First-principles data

We ran r2SCAN+rVV10 on CsRb2Te2 (Cmcm) and found that its lightness (L*) is 44, its a* (CIELAB colour) is 1, its yellowness (b*) is -11 and its CIELAB chroma is 11.
We ran r2SCAN meta-GGA on chromium arsenide (P6₃/mmc) and found that its lightness (L*) is 71, its a* (CIELAB colour) is -1, its yellowness (b*) is -4 and its CIELAB chroma is 4.
When Ti₆Ir₂In (C2/m) is calculated with r2SCAN meta-GGA, the lightness (L*) is 79, the a* (CIELAB colour) is -1, the yellowness (b*) is 4 and the CIELAB chroma is 4.
When CeBiNpN2 (I4mm) is calculated with r2SCAN meta-GGA, the lightness (L*) is 69, the a* (CIELAB colour) is 4, the yellowness (b*) is 7 and the CIELAB chroma is 8.
When CrFe6Ge (P4/mmm) is calculated with r2SCAN meta-GGA, the lightness (L*) is 84, the a* (CIELAB colour) is -2, the yellowness (b*) is 6 and the CIELAB chroma is 7.
When BaPdAgGe₂ (I4̄m2) is calculated with r2SCAN meta-GGA, the lightness (L*) is 71, the a* (CIELAB colour) is 9, the yellowness (b*) is 5 and the CIELAB chroma is 11.
We ran r2SCAN meta-GGA on Pd₅CuAl₄ (P4/mmm) and found that its lightness (L*) is 83, its a* (CIELAB colour) is 0.00, its yellowness (b*) is 26 and its CIELAB chroma is 26.
When Y₆In₂CO (Fm3̄m) is calculated with r2SCAN meta-GGA, the lightness (L*) is 77, the a* (CIELAB colour) is 5, the yellowness (b*) is 1 and the CIELAB chroma is 5.